DFT results

B2 PdIn / DFT-r2SCAN (remark: metallic, and in good metals electrons carry most of the heat) / Wiedemann–Franz estimate of κe at T = 300 K 71.00 W m⁻¹ K⁻¹ / average sound velocity vm 2.02 km s⁻¹ / longitudinal sound velocity along the fastest direction 4.47 km s⁻¹ / minimum sound velocity over all directions 1.25 km s⁻¹ / acoustic impedance Z (polycrystal) 43.6 MRayl / Cahill–Watson–Pohl κL,min at T = 300 K 0.61 W m⁻¹ K⁻¹
LiTiF5 [P4/n] / r2SCAN+rVV10 / volume per atom 12 A^3/atom
Mn2FeMoO6 [R3] / DFT-r2SCAN / volume per atom 11 A^3/atom
pyrite-type SiP2 [Pa-3], no spin / DFT-r2SCAN / ΔEf -0.1 eV/atom
NiMnS2 [R3m] / r2SCAN+rVV10 / ΔEf -0.7 eV/atom
MnCrO4 [Cmcm] / PBE+U / ΔEf -1.9 eV/atom
HfMo2 [P6_3/mmc] / DFT-r2SCAN / modulus of rigidity 67 GPa / Young's modulus E 181 GPa
SrMn2Si2 [I4/mmm], transition: Néel / PBE force theorem / force-theorem Weiss temperature 706 K
NbNi2Si2 [I4/mmm] / r2SCAN+rVV10 / mismatch between the occupied Ni d states and those of Pd 0.26 eV
Sr2FeF6 [Cmce] / DFT-PBE / ΔEf -3.2 eV/atom
SrCu2SiSe4 [Ama2] / DFT-HSE06 / calculated Eg^dir 2.56 eV / ρ_calc 4.68 g/cm^3 / formation energy with respect to competing phases 83 meV per atom
TmIr3B3 [P6_3/m] / DFT-PBE (remark: 4f moments left out) / magnetic moment per atom 0.0 Bohr magnetons per atom
Rh3Pd3In2Si [P-62m] / DFT-r2SCAN / ρ_calc 10.58 g/cm^3 / cohesive energy of the solid 4.72 eV/atom / total density of states (TDOS) at EF 0.45 per eV per atom
NaCrS2 [Fd-3m] / DFT-PBE / calculated energy gap 1.0 eV
Mn3ScAl4O12 [Im-3] / r2SCAN+U / modulus of rigidity 146 GPa / Young's modulus E 363 GPa
MgBe2As2 [P-3m1] / r2SCAN+rVV10 / ρ_calc 4.05 g/cm^3 / formation energy with respect to competing phases -73 meV per atom / cohesive energy of the solid 3.59 eV/atom
KAg2TaSe4 [Ama2] / r2SCAN+rVV10 / magnetic moment per atom 0.0 Bohr magnetons per atom
BaH3BO4 [P6_3] / r2SCAN+rVV10 / volume per atom 10 A^3/atom
LaRhP [I4_1md] / DFT-r2SCAN / ρ_calc 7.35 g/cm^3 / formation energy with respect to competing phases -20 meV per atom / cohesive energy of the solid 5.65 eV/atom / total density of states (TDOS) at EF 0.49 per eV per atom
MgNiGe [Imma] / DFT-r2SCAN / ΔEf -0.3 eV/atom
iridium(VI) fluoride [R-3], spins: c / r2SCAN with spin-orbit coupling / E_inv (r2SCAN, negative for inverted bands) 3.14 eV
KLuSe2 [R-3m] / DFT-PBE / magnetic moment per atom 0.0 Bohr magnetons per atom
TiWB2 [Pmc2_1] / DFT-r2SCAN / ρ_calc 10.26 g/cm^3 / formation energy with respect to competing phases 17 meV per atom / cohesive energy of the solid 7.08 eV/atom / total density of states (TDOS) at EF 0.16 per eV per atom
CdVF4 [P2/c] / DFT-r2SCAN / maximum local magnetic moment 2.26 μB / μ0M 0.00 T / lowest energy among non-FM spin configurations, referenced to FM -5 meV per magnetic atom
CaAl2SiO6 [P-1] / DFT-r2SCAN / bulk modulus B0 144 GPa
CsBS2 [I4/mcm], no spin / DFT-r2SCAN / ΔEf -1.0 eV/atom
Ta10V2O7 [Amm2] / DFT-PBE / ρ_calc 13.18 g/cm^3 / formation energy with respect to competing phases 45 meV per atom / cohesive energy of the solid 7.44 eV/atom / total density of states (TDOS) at EF 0.49 per eV per atom
NpOsPt [Cm] / DFT-PBE / maximum local magnetic moment 3.67 μB / lowest energy among non-FM spin configurations, referenced to FM 14 meV per magnetic atom
La2Ga2VO7Br [P4bm] / r2SCAN+U / ΔEf -2.7 eV/atom
NaAgBr2 [R-3m] / DFT-r2SCAN / volume per atom 25 A^3/atom
FeNbI6 [P-31m], j: 0.3, double counting: following, kelvin: 600 / PBEsol+DMFT at 600 K with J = 0.3 eV / share of the density of states projected onto magnetic ions at the poorer gap edge in dynamical mean-field theory (0 if there is no gap or a wide band sets it) 11 %
BaCuSb [P6_3/mmc] / DFT-r2SCAN / ρ_calc 6.11 g/cm^3 / formation energy with respect to competing phases -19 meV per atom / cohesive energy of the solid 3.67 eV/atom / total density of states (TDOS) at EF 0.05 per eV per atom